Calculated properties

Crystal; Symmetry; Theory; Mean distance from P to its 10 nearest neighbours [Å]; Mean distance from As to its 10 nearest neighbours [Å]
Li4CaAsP; P2/m; PBEsol; 2.743; 2.772